1T-SnSSe by PBE+D3(BJ) -> calculated E_g^dir 1.238 eV